{"formula": "NaSn2F5", "sg": "I4/mmm", "xc": "DFT-HSE06", "calculated band gap [eV]": 4.3}
{"formula": "Mg2TiSiO6", "sg": "R3", "xc": "DFT-r2SCAN", "calculated band gap [eV]": 3.9}
{"formula": "SrPd2Tl3", "sg": "P6/mmm", "xc": "DFT-r2SCAN", "calculated band gap [eV]": 0.0}
{"formula": "P2S", "sg": "Cmcm", "xc": "HSE06+D3", "calculated band gap [eV]": 0.8}
{"formula": "PbSb2Se2S2", "sg": "R-3m", "xc": "DFT-HSE06", "calculated band gap [eV]": 0.4}
{"formula": "CaBe2As2", "sg": "P-3m1", "xc": "DFT-r2SCAN", "calculated band gap [eV]": 1.0}
{"formula": "In2SeS", "sg": "R-3m", "xc": "DFT-r2SCAN", "calculated band gap [eV]": 0.0}
{"formula": "RbBO2", "sg": "R-3c", "xc": "DD-r²SCANH with spin-orbit coupling", "calculated band gap [eV]": 8.3}
{"formula": "Cs2K2CdP2", "sg": "R-3m", "xc": "DFT-HSE06", "calculated band gap [eV]": 1.4}
{"formula": "Na2O (sodium oxide)", "sg": "Fm-3m", "xc": "DFT-r2SCAN", "calculated band gap [eV]": 2.5}
{"formula": "PbTiO3", "sg": "Cmcm", "xc": "DFT-HSE06", "calculated band gap [eV]": 2.9}
{"formula": "CaWN3", "sg": "P1", "xc": "DFT-HSE06", "calculated band gap [eV]": 1.8}